DFT results

## CoAu₂Zn₈ [Immm]
r2SCAN meta-GGA results
elastic constant (C44): 66.9 GPa
elastic constant (C55): 64.9 GPa
elastic constant (C66): 11.1 GPa

## Ca2PdPt2 [Immm]
r2SCAN meta-GGA results
elastic constant (C11): 194 GPa
elastic constant (C12): 99.3 GPa
elastic constant (C13): 39.9 GPa
elastic constant (C22): 199 GPa
elastic constant (C23): 56.5 GPa
elastic constant (C33): 134 GPa

## HfTiSn [P-62m]
r2SCAN meta-GGA results
elastic constant (C11): 201 GPa
elastic constant (C12): 83.9 GPa
elastic constant (C13): 101 GPa
elastic constant (C33): 144 GPa
elastic constant (C44): 79.0 GPa

## Ag₃(PO₄)₂ [P-1]
r2SCAN meta-GGA results
elastic constant (C24): -5.7 GPa
elastic constant (C25): 7.2 GPa
elastic constant (C26): -11.7 GPa
elastic constant (C34): 17.7 GPa
elastic constant (C35): 21.1 GPa
elastic constant (C36): 2.5 GPa

## GeSeS [Pmm2]
r²SCAN+rVV10 results
elastic constant (C11): 154 GPa
elastic constant (C12): -4.0 GPa
elastic constant (C13): 8.6 GPa
elastic constant (C22): 128 GPa
elastic constant (C23): 10.1 GPa
elastic constant (C33): 26.6 GPa

## UH12C8O6 [P-1]
r²SCAN+rVV10 results
elastic constant (C11): 75.4 GPa
elastic constant (C12): 12.9 GPa
elastic constant (C13): 17.8 GPa
elastic constant (C22): 73.5 GPa
elastic constant (C23): 69.4 GPa
elastic constant (C33): 91.3 GPa

## Ba2CuAu [Pmc21]
r2SCAN meta-GGA results
elastic constant (C44): 13.8 GPa
elastic constant (C55): 12.2 GPa
elastic constant (C66): 15.4 GPa

## Gd3InO6 [R-3]
r2SCAN meta-GGA results
elastic constant (C15): 6.6 GPa